Compound, Case, Functional, Remark, log10 k (k in s⁻¹) at 200 °C, log10 k (k in s⁻¹) at 300 °C, log10 k (k in s⁻¹) at 400 °C
N out-diffusion at the W(110) surface, "N_sub → N_ads between lowest-energy sites, starting depth ≤ 2.15 Å, weakest-bound of 6 adatoms per cell (10.5 nm⁻²), the rest coadsorbed", rev-vdW-DF2 + harmonic transition-state theory, not checked against measurements; the saddle leads to a state with another adatom moved, -0.2, 2.1, 3.7